DFT results

Calculations on MnFePd3Ni3 (P-4m2) (-1.6% biaxial strain in the (100) plane) with PET-OMat-S (machine-learned potential) yield an elastic strain energy of 4.043 meV/atom and a mean in-plane stress σ_∥ (positive = tensile) of -3.237 GPa.